Formula, Functional, Remark, Log10 of the forward rate constant in s⁻¹ (200 °C), Log10 of the forward rate constant in s⁻¹ (300 °C), Log10 of the forward rate constant in s⁻¹ (400 °C), "Log10 of the backward rate constant in s⁻¹ (300 °C, per site at unit coverages)"
dissociation step *SiH2N(CH3)2 → *N(CH3)2 + *SiH2 on the (321) facet of Mo, harmonic transition-state theory on optB88-vdW//rev-vdW-DF2, the same calculation in rev-vdW-DF2 missed its lab check on barriers, 10.1, 10.8, 11.2, 2.8